Computed values

trigonal Pt₂Al₃ (P3̄m1, no. 164), unsupported nanowire of diameter 0.44 nm with its axis along [0001], made, Al₃Pt₂ per period, 5 atoms in total
functional: PBEsol on rescaled r²SCAN geometries
remark: not checked against measurements
excess energy over the bulk crystal (0 K): 1.625 eV/atom
excess energy per nominal surface area (0 K): 1.81 J/m²

cubic nickel (Ni) (Fm3̄m, no. 225), freestanding 0.4 nm (111) film, 2-layer slab
functional: DFT-PBEsol
remark: not checked against measurements
excess energy over the bulk crystal (0 K): 0.735 eV/atom
excess energy per nominal surface area (0 K): 2.27 J/m²

m-hafnium oxide, Si-Nb pair (Si_Hf–Nb_Hf), charge -1, spin 1, about C1 symmetry, nucleus: Hf with 7 O at 2.04 to 2.26 Å, 3.57 Å from the atom with the most spin
functional: DFT-HSE06
remark: hardly checked against measurements for such a metal; the isotropic part lacks core polarization
principal ¹⁷⁷Hf hyperfine value (smallest in size): 5.42 MHz
principal ¹⁷⁷Hf hyperfine value (middle in size): 5.88 MHz
principal ¹⁷⁷Hf hyperfine value (largest in size): 6.18 MHz

cubic InAl₃As₄ (P4̄3m, no. 215), Re substitutional on In (Re_In), ordered phase of the alloy
functional: DFT-HSE06
distance from the Re atom to its nearest neighbour, As (charge -1): 2.54 Å
displacement of the Re atom from the lattice site (charge -1): 0.01 Å

cubic MgZn₇Se₈ (F4̄3m, no. 216), Zr substitutional on Zn (Zr_Zn), atomically ordered alloy, substitution at the 4b Wyckoff site, 4 neighbouring Se atoms, average site–Se distance 2.47 Å
functional: DD-RSH-CAM
distance from the Zr atom to its nearest neighbour, Se (charge +2): 2.54 Å
displacement of the Zr atom from the lattice site (charge +2): 0.04 Å
distance from the Zr atom to its nearest neighbour, Se (charge +1): 2.60 Å
displacement of the Zr atom from the lattice site (charge +1): 0.03 Å
distance from the Zr atom to its nearest neighbour, Se (charge 0): 2.65 Å
displacement of the Zr atom from the lattice site (charge 0): 0.00 Å

bare wurtzite ZnO(10-10), reaction BCl3 → BCl2* + Cl* (dissociative adsorption), slab area 1.34 nm² per cell
functional: rev-vdW-DF2//r²SCAN+rVV10
remark: r2SCAN+rVV10 missed its lab check on barriers
activation barrier (from the adsorbed state): 0.04 eV
transition-state energy (relative to the separated reactants): -2.28 eV
reverse barrier: 0.39 eV

MgF₂(110) surface, ligand transfer F* + AlCl2(CH3) → Cl* + AlFCl(CH3), which hands Cl to a top Mg atom (originally bonded to 5 F), 1.58 nm^2 surface supercell
functional: RPBE//r²SCAN+rVV10
remark: not checked against measurements; the ligand ends on another atom
reaction energy (from the separated reactants to the separated products): 0.30 eV

the transition state in the aqueous cleavage of the Ge-Si bond of GeH2(SiH3)-SiH3 (a cluster model of SiGe) by HF, 4 further explicit waters, etchant at 1 mol/L, direct path with no adduct; at this point: Ge-F forms, Ge-Si breaks and 4 H transfers
functional: B3LYP-D4/C-PCM
Ge-Si distance (bond to the leaving group): 3.200 Å
magnitude of the imaginary frequency: 971 cm-1
Ge-F distance (forming bond): 1.880 Å
angle between the forming bond and the bond to the leaving group: 170 degrees